Computed values

crystal & space group & theory & average volume per atom [Å³ per atom] \\
\hline
Pb2FeOsO6 & I4mm, tetragonal & DFT-PBE & 13.5 \\